{"compound": "Mg2Ir2In", "space_group": "Immm", "system": "193Ir Mössbauer spectrum", "method": "r²SCAN", "isomer shift against Ir metal (Ir) [mm/s]": 0.88}
{"compound": "IrPt2B2", "space_group": "C2/m", "system": "193Ir Mössbauer spectrum", "method": "r²SCAN", "isomer shift against Ir metal (Ir) [mm/s]": -0.33}
{"compound": "La6IrIn2 intermetallic", "space_group": "P-62m, no. 189", "system": "iridium-193 Mössbauer spectra", "method": "r²SCAN", "isomer shift against Ir metal (Ir) [mm/s]": 2.59}
{"compound": "gadolinium iridium oxide (Gd2IrO6)", "space_group": "P212121, no. 19", "system": "iridium-193 Mössbauer spectra", "method": "r²SCAN", "isomer shift against Ir metal (Ir) [mm/s]": 0.88}
{"compound": "RuIrPdPt", "space_group": "P4mm", "system": "193Ir Mössbauer spectrum", "method": "r²SCAN", "isomer shift against Ir metal (Ir) [mm/s]": 0.56}
{"compound": "Ca3IrSn3 intermetallic", "space_group": "C2/m, no. 12", "system": "iridium-193 Mössbauer spectra", "method": "r²SCAN", "isomer shift against Ir metal (Ir) [mm/s]": 0.03}
{"compound": "Sm3Ir", "space_group": "Pnma", "system": "193Ir Mössbauer spectrum", "method": "r²SCAN", "isomer shift against Ir metal (Ir) [mm/s]": 2.69}
{"compound": "lanthanum magnesium iridium germanide (LaMgIrGe2)", "space_group": "I-4m2, no. 119", "system": "iridium-193 Mössbauer spectra", "method": "r²SCAN", "isomer shift against Ir metal (Ir) [mm/s]": -0.46}
{"compound": "calcium scandium iridium oxide (Ca2ScIrO6)", "space_group": "P21/c, no. 14", "system": "iridium-193 Mössbauer spectra", "method": "r²SCAN", "isomer shift against Ir metal (Ir) [mm/s]": -0.10}
{"compound": "calcium iridium arsenide (CaIrAs)", "space_group": "Cmcm, no. 63", "system": "iridium-193 Mössbauer spectra", "method": "r²SCAN", "isomer shift against Ir metal (Ir) [mm/s]": -0.51}
{"compound": "yttrium scandium iridium oxide (YSc2IrO8)", "space_group": "Cmmm, no. 65", "system": "iridium-193 Mössbauer spectra", "method": "r²SCAN", "isomer shift against Ir metal (Ir) [mm/s]": 1.40}
{"compound": "Fe2Ni2Ir", "space_group": "C2/m", "system": "193Ir Mössbauer spectrum", "method": "r²SCAN", "isomer shift against Ir metal (Ir) [mm/s]": 0.76}
{"compound": "HfCo2Ir intermetallic", "space_group": "P4/mmm, no. 123", "system": "iridium-193 Mössbauer spectra", "method": "r²SCAN", "isomer shift against Ir metal (Ir) [mm/s]": 1.37}
{"compound": "TiRh4Ir intermetallic", "space_group": "Cmmm, no. 65", "system": "iridium-193 Mössbauer spectra", "method": "r²SCAN", "isomer shift against Ir metal (Ir) [mm/s]": 1.15}
{"compound": "Ir2Zn3Al8", "space_group": "Cmmm", "system": "193Ir Mössbauer spectrum", "method": "r²SCAN", "isomer shift against Ir metal (Ir) [mm/s]": 0.95}
{"compound": "MnCoIrGa intermetallic", "space_group": "F-43m, no. 216", "system": "iridium-193 Mössbauer spectra", "method": "r²SCAN", "isomer shift against Ir metal (Ir) [mm/s]": 0.29}